Ni in place of one Ru atom 2.3 Å below the Ru(10-11) surface by rev-vdW-DF2 → signed vertical distance of Ni above the clean slab's top atoms -2.32 angstrom, distance of Ni from the ideal lattice position 0.05 angstrom, nearest Ni–Ru separation 2.53 angstrom, net charge on nickel (Bader partitioning) 0.04 e, maximum host-atom displacement Δr_max 0.05 angstrom